Simulation summary

compound; symmetry; system; theory; remark; result
gaseous PtS; -; name: platinum monosulfide; binary-encounter-Bethe (BEB) theory on Hartree-Fock orbitals with an ωB97M-V threshold; "not checked against measurements; Hartree-Fock's electronic state may differ from DFT's"; "Maxwellian electron-impact ionization rate coefficient at Te = 2 eV 4.4e-16 m³/s; Maxwellian electron-impact ionization rate coefficient at Te = 3 eV 3.2e-15 m³/s; Maxwellian electron-impact ionization rate coefficient at Te = 5 eV 1.8e-14 m³/s; Maxwellian electron-impact ionization rate coefficient at Te = 10 eV 8.1e-14 m³/s"
Pd5AgP; P4/mmm; r2SCAN structure; r²SCAN + Boltzmann transport with a constant mean free path; "this method missed its lab check; the bands' parts of the mean Hall coefficient nearly cancel, so unequal scattering could change even its sign"; "apparent carrier conc. n_Hall at 295 K (from magnitude of avg. RH) 3.80 ×10²² cm⁻³; Hall mobility at 295 K divided by the mean free path in nm 1.26 cm²/Vs"
reaction Al(C₂H₅)₂Cl* → Al(C₂H₅)Cl* + C₂H₅* on Al-terminated γ-TiAl(110); -; -; optB88-vdW//rev-vdW-DF2; this method puts whole depositions too far uphill; ΔrE for separately adsorbed species -0.04 eV
organosilicate glass (SiCOH) with CH3/Si = 1/3 (Si₃₀C₁₀O₅₅H₃₀ model); -; one Kr atom, lowest-energy site in one cell, centered 2.74 Å from the nearest atom of the pristine glass, shortest contact Kr–H 3.02 Å; rev-vdW-DF2 on r²SCAN+rVV10 geometries; "not checked against measurements; the glass is a bond-switching model"; binding energy of the dissolved species in the host (free gas as zero, negative if bound) -0.24 eV